## Co4 Nb8 Sb3 Sn1 (space group Cm, No. 8), keeping the Hf8Co4SnSb3 lattice
PBEsol results
theoretical E_gap: 0.00 eV

## Ge3SeTe2 (space group Pmmn), +2.4% uniaxial strain along [100], other dimensions held
HSE06 results
theoretical E_gap: 0.62 eV

## Co1 Ni1 Pd1 Si6 (space group P3m1, No. 156)
HSE06 results
theoretical E_gap: 0.00 eV

## Ga1 Li1 Pt1 Ti1 (space group P4/nmm, No. 129)
HSE06 results
theoretical E_gap: 0.00 eV